## hexagonal Ca₅O₁₂P₃ (P6₃/m, No. 176)
r2SCAN results
states at the Fermi level: 0.050 per eV per atom

## Fe2Co (C2/m)
r2SCAN results
states at the Fermi level: 0.34 per eV per atom